Computed values

With PBEsol, we obtain for BaSrZr₂O₆ (Fm3̄m) an electron effective mass of 0.48 electron masses. With PBE+SOC, we obtain for PdCuSn₈ (C222) (uniaxial strain ∥ [100]: +2.4%, transverse dimensions constant) a density of states within about 0.2 eV of the Fermi level of 0.414 states/eV per atom. Calculations on Ba₂CaTi₃O₉ (P4/mmm) (+0.5% equibiaxial strain in (001)) with PBE yield a strain normal to the (001) plane of -0.341 %. Calculations on MnVSb2 (P-3m1) with PET-OMat-S (machine-learned potential) yield a lowest optical phonon at the zone centre (negative if imaginary) of 125.9 cm⁻¹. As measured, Sn (I41/amd) has a Poisson's ratio of 0.34 (298 K), a Knoop hardness of 7.2 kgf/mm² (polycrystal, 50 g load) and a transverse speed of sound of 1.67 km/s (298 K). As measured, Sn (phase not stated) has a longitudinal speed of sound of 3.32 km/s (bulk (plate) velocity) and a Debye temperature of 195 K (0 K, calorimetric, low-temperature limit). Calculations on Sn (P6₃/mmc) with LDA yield an elastic constant C44 of 23.73 GPa, a Poisson's ratio (Hill average) of 0.248, a Vickers hardness (empirical estimate) of 4.202 GPa, a longitudinal speed of sound in a polycrystal of 3.725 km/s, a transverse speed of sound in a polycrystal of 2.156 km/s and an elastic Debye temperature of 222.3 K. With BLYP, we obtain for ScZr₂C₃ (I4/mmm) a volume of 13.5 Å³ per atom. With GW (G₀W₀@PBE), we obtain for NaCl-type BaTe (uniaxial [001] strain of -1.2%) a calculated smallest direct gap of 2.996 eV. With PET-MAD-S 1.6 (machine-learned potential), we obtain for Li₉Ge₄ (P6₃/mmc) (uniaxial [0001] strain of +2.4%) an energy relative to the unstrained cell of 2.829 meV/atom and a uniaxial stress, positive in tension of 2.327 GPa.